{"compound": "Pb5Hg2S4Se3", "space_group": "R3m", "method": "DFT (LDA)", "volume per atom [Å3/atom]": 24.2}